Computed values

crystal, symmetry, system, theory, result
chalcopyrite ZnSiN2, -, biaxially strained by -2% in the (110) plane, HISS, theoretical E_g (direct) 5.390 eV; E(ε) − E(0) 12.48 meV/atom; avg. in-plane stress (+ = tension) -10.07 GPa
MgCrO4, "Cmcm, orthorhombic", -, sX-LDA, theoretical E_g (direct) 3.737 eV